DFT results

YAuOSe (space group Cmme) by r2SCAN shifted to the HSE06 gap => calculated absorption edge offset above E_g 0.69 eV, optical absorption edge at 10 μm⁻¹ (direct transitions only) 2.07 eV, ideal solar conversion efficiency of a 0.5 micron thick PV cell without phonon-assisted absorption 18.3 %
calcium triphosphide (space group C2/m) by r2SCAN shifted to the HSE06 gap => calculated absorption edge offset above E_g 0.39 eV, optical absorption edge at 10 μm⁻¹ (direct transitions only) 2.16 eV, α at 589 nm (direct transitions only) 7.9 per μm, ideal solar conversion efficiency of a 0.5 micron thick PV cell without phonon-assisted absorption 19.3 %
CaBi2Te4 (space group R-3m) by r2SCAN+rVV10 shifted to the HSE06 gap => calculated absorption edge offset above E_g 0.22 eV, optical absorption edge at 10 μm⁻¹ (direct transitions only) 1.84 eV, α at 589 nm (direct transitions only) 27 per μm, ideal solar conversion efficiency of a 0.5 micron thick PV cell without phonon-assisted absorption 27.3 %
rubidium erbium tin telluride RbErSnTe3 (space group P2_1/m) by r2SCAN+rVV10 shifted to the HSE06 gap (remark: 4f levels left out) => calculated absorption edge offset above E_g 0.12 eV, optical absorption edge at 10 μm⁻¹ (direct transitions only) 1.77 eV, ideal solar conversion efficiency of a 0.5 micron thick PV cell without phonon-assisted absorption 29.2 %
TlPH2Se2 (space group C2/m) by r2SCAN+rVV10 shifted to the HSE06 gap => calculated absorption edge offset above E_g 0.29 eV, optical absorption edge at 10 μm⁻¹ (direct transitions only) 3.12 eV, α at 589 nm (direct transitions only) 0.00 per μm, ideal solar conversion efficiency of a 0.5 micron thick PV cell without phonon-assisted absorption 9.7 %
erbium thulium silver telluride ErTmAg2Te4 (space group Cmm2) by r2SCAN+rVV10 shifted to the HSE06 gap (remark: 4f levels left out) => calculated absorption edge offset above E_g 0.54 eV, optical absorption edge at 10 μm⁻¹ (direct transitions only) 2.58 eV, α at 589 nm (direct transitions only) 2.6 per μm, ideal solar conversion efficiency of a 0.5 micron thick PV cell without phonon-assisted absorption 18.8 %
C9H12Br2CuN4O3 (space group P-1) by r2SCAN+rVV10 shifted to the HSE06 gap => calculated absorption edge offset above E_g 0.01 eV, optical absorption edge at 10 μm⁻¹ (direct transitions only) 3.32 eV, α at 589 nm (direct transitions only) 0.00 per μm, ideal solar conversion efficiency of a 0.5 micron thick PV cell without phonon-assisted absorption 5.2 %
Cs4Zn2PbGe (space group Amm2) by r2SCAN shifted to the HSE06 gap with spin–orbit coupling => calculated absorption edge offset above E_g 0.37 eV, optical absorption edge at 10 μm⁻¹ (direct transitions only) 1.42 eV, α at 589 nm (direct transitions only) 39 per μm, ideal solar conversion efficiency of a 0.5 micron thick PV cell without phonon-assisted absorption 18.5 %
rubidium yttrium scandium telluride Rb3YSc2Te6 (space group C2/m) by r2SCAN shifted to the HSE06 gap with spin–orbit coupling => calculated absorption edge offset above E_g 0.71 eV, optical absorption edge at 10 μm⁻¹ (direct transitions only) 2.52 eV, α at 589 nm (direct transitions only) 0.00 per μm, ideal solar conversion efficiency of a 0.5 micron thick PV cell without phonon-assisted absorption 11.4 %
zinc indium chromium selenide ZnInCrSe4 (space group Imma) by r2SCAN shifted to the HSE06 gap => calculated absorption edge offset above E_g 0.26 eV, optical absorption edge at 10 μm⁻¹ (direct transitions only) 2.33 eV, α at 589 nm (direct transitions only) 3.9 per μm, ideal solar conversion efficiency of a 0.5 micron thick PV cell without phonon-assisted absorption 21.3 %
Sr2Bi2O2Se3 (space group C2/m) by r2SCAN shifted to the HSE06 gap => calculated absorption edge offset above E_g 0.13 eV, optical absorption edge at 10 μm⁻¹ (direct transitions only) 2.52 eV, α at 589 nm (direct transitions only) 2.6 per μm, ideal solar conversion efficiency of a 0.5 micron thick PV cell without phonon-assisted absorption 23.7 %
K2TaI2Br4 (space group P-1) by r2SCAN+rVV10 shifted to the HSE06 gap => calculated absorption edge offset above E_g 0.12 eV, optical absorption edge at 10 μm⁻¹ (direct transitions only) 3.18 eV, α at 589 nm (direct transitions only) 0.19 per μm, ideal solar conversion efficiency of a 0.5 micron thick PV cell without phonon-assisted absorption 16.9 %